a Ga vacancy with added H near the interface of Si3N4 on the polar faces of Al0.25Ga0.75N (3.2 Å into the Al0.25Ga0.75N from interface 1, the metal face, (0001), of Al0.25Ga0.75N against Si3N4) was studied in DFT (r2SCAN) (remark: one site in one model; shallow levels aren't counted; the defect moves or rebonds away from this site; includes a wider rearrangement of the stack), where its stable charge state at the VBM of Al0.25Ga0.75N equals 4 e and its stable charge q at the Al0.25Ga0.75N conduction-band edge Fermi level position equals -2 e.
Within TASK, N_O near the SiO2/Al0.25Ga0.75N heterointerface on the polar faces (5.6 Å into the amorphous SiO2 from interface 1, the metal face, (0001), of Al0.25Ga0.75N against SiO2, at a site bonded to 2 Si) (remark: one site in one model; shallow levels aren't counted) is found to have a stable charge state at the VBM of Al0.25Ga0.75N of 1 e and a stable charge q at the Al0.25Ga0.75N conduction-band edge Fermi level position of -1 e.